crystal	space group	case	functional	result
orthorhombic Rh5Mg	Cmmm	-	HSE12	lowest zone-center optical phonon frequency (negative if imaginary) 106.7 cm-1
orthorhombic Mg3ZnO4	Cmmm	at a pressure of 4 GPa	PBEsol	lowest zone-center optical phonon frequency (negative if imaginary) 162.7 cm-1; κ_l,avg (300 K) 22.42 W/(m·K); isotopically pure lattice thermal conductivity κ_pure at 300 K, averaged over x, y and z 23.46 W/(m·K)
orthorhombic RhPtZnIn	Pmmm	-	PBEsol	lowest zone-center optical phonon frequency (negative if imaginary) 97.02 cm-1; electron-phonon coupling parameter 0.151; electronic MFP λ_e (T = 300 K) 25.02 nm
stannite Cu2CdSiTe4	I-42m	+1% biaxial strain in the (110) plane	PBEsol	lowest zone-center optical phonon frequency (negative if imaginary) 42.91 cm-1
V2Ir3Si	P4/mmm	-	PBEsol	lowest zone-center optical phonon frequency (negative if imaginary) 68.38 cm-1
rhombohedral SrGeCl	R-3m	-	PET-MAD-S 1.6 (machine-learned potential)	lowest zone-center optical phonon frequency (negative if imaginary) 60.82 cm-1
cubic SrCaSi	F-43m	-	LDA	lowest zone-center optical phonon frequency (negative if imaginary) 158.1 cm-1
HgAlTeBr	P3m1	-	PBEsol	lowest zone-center optical phonon frequency (negative if imaginary) 22.43 cm-1; average electronic part of the relative permittivity 5.881; mean long-wavelength refractive index 2.425; birefringence n_∥ − n_⊥ relative to the optic axis -0.115
orthorhombic Mg2Pb4S5Se	Pmm2	-	PBEsol	lowest zone-center optical phonon frequency (negative if imaginary) -94.61 cm-1
rhombohedral BaPdCuGa	R3m	(0001) biaxial strain, ε = -1.5%	PET-OMAD-S (machine-learned potential)	lowest zone-center optical phonon frequency (negative if imaginary) 50.34 cm-1
monoclinic AsOF	P2_1	-	HSE06+D3(BJ)	lowest zone-center optical phonon frequency (negative if imaginary) 65.55 cm-1
tetragonal Rb2BiOF5	I4mm	-	HSE06	lowest zone-center optical phonon frequency (negative if imaginary) -30.26 cm-1
tetragonal Ni2B	I4/mcm	(001) biaxial strain, ε = -1%	r²SCAN	lowest zone-center optical phonon frequency (negative if imaginary) 153.6 cm-1
ZnPt2In	Pmm2	-	HSE06	lowest zone-center optical phonon frequency (negative if imaginary) 42.67 cm-1
rhombohedral KNaLiP	R3m	-	MACE-MPA-0 (machine-learned potential)	lowest zone-center optical phonon frequency (negative if imaginary) 88.66 cm-1
MgCdZn2O4	Pmm2	-	rVV10	lowest zone-center optical phonon frequency (negative if imaginary) 71.92 cm-1
Al4Se3S2	C2/m	-	PBEsol	lowest zone-center optical phonon frequency (negative if imaginary) 94.56 cm-1
tetragonal TiCoSb	P4/nmm	-	PBEsol	lowest zone-center optical phonon frequency (negative if imaginary) 87.45 cm-1
orthorhombic SrGa2Se2Te2	Cccm	with the lattice vectors of BaGa2Se2Te2	r²SCAN	lowest zone-center optical phonon frequency (negative if imaginary) 31.72 cm-1; average electronic part of the relative permittivity 6.262; mean long-wavelength refractive index 2.502
orthorhombic Mg2MoO5	Cmcm	-	PBEsol	lowest zone-center optical phonon frequency (negative if imaginary) -146.9 cm-1; average electronic part of the relative permittivity 4.762; mean long-wavelength refractive index 2.182
rhombohedral Pb3Sn2Se4Te	R3m	shear strain of +2.25% between the [0001] and [1-100] directions	PBEsol	lowest zone-center optical phonon frequency (negative if imaginary) 24.59 cm-1
Rb2MgO2	Ibam	-	SevenNet-0 (machine-learned potential)	lowest zone-center optical phonon frequency (negative if imaginary) 44.53 cm-1
rhombohedral Bi3SbSe6	R3m	-	r2SCAN+D3(BJ)	lowest zone-center optical phonon frequency (negative if imaginary) 16.27 cm-1
trigonal Hf2As2Se	P-3m1	-	PET-MAD-S 1.6 (machine-learned potential)	lowest zone-center optical phonon frequency (negative if imaginary) -28.01 cm-1